Computed values

Crystal  Space group  Method  Result
rhombohedral SrCdAsI  No. 166  r²SCAN+rVV10  average Bader charge of Sr 1.48 e; average Bader charge of Cd 0.49 e; average Bader charge of As -1.22 e; average Bader charge of I -0.76 e
triclinic C₁₄H₂₀N₆O₈S₂Zn  No. 2  r²SCAN+rVV10  E_f -0.41 eV/atom